Computed values

When V_N + O near the Al2SiO5/GaN(0001) interface (distance from interface 1 1.5 Å, within GaN, (0001) Ga-face in contact with Al2SiO5) is calculated with HISS (remark: one site in one model; the defect moves or rebonds away from this site; not checked against measurements), the binding energy (positive if bound) relative to a free O atom (charge +1 before and after) is 7.54 eV.
When an N vacancy with added O near the Si3N4/Si(001) interface (in the amorphous Si3N4, 0.3 Å away from interface 1) is calculated with HISS (remark: one site in one model; the carrier is trapped on other atoms nearby; the defect moves or rebonds away from this site; includes a wider rearrangement of the stack; not checked against measurements), the binding energy (positive if bound) relative to a free O atom (charge 0 before and after) is 9.10 eV.